Calculations on Na2HgSiS3Se (space group No. 8) with DFT-r2SCAN yield a mass density of 3.988 g/cm^3, an avg. NN distance rNN of 2.364 Å, a lattice parameter a of 7.683 Å, a b-axis length of 7.791 Å, a c of 6.676 Å and a lattice parameter β (conventional cell) of 110.4 deg.
Calculations on chalcopyrite CuInTe2 (biaxial ε∥ = -1%, (110) plane) with DFT-r2SCAN yield an E_strain of 1.745 meV per atom and an average in-plane normal stress (+ tensile, − compressive) of -0.927 GPa.
With DFT-HSE06, we obtain for Cs2Na3LiBiAs (space group No. 6) a theoretical minimum direct band gap of 0.577 eV.
With PET-OMat-S (machine-learned potential), we obtain for SrRu2GeP (space group No. 107) an atomic volume of 19 A^3/atom.